DFT results

compound; space group; method; density [g/cc]; E_hull (compound itself excluded from the hull) [meV atom⁻¹]; crystal binding energy relative to isolated atoms [eV atom⁻¹]; density of states at the Fermi energy [per eV per atom]
Zr4CoNi; I422, No. 97; DFT-r2SCAN; 7.28; 32; 5.58; 1.03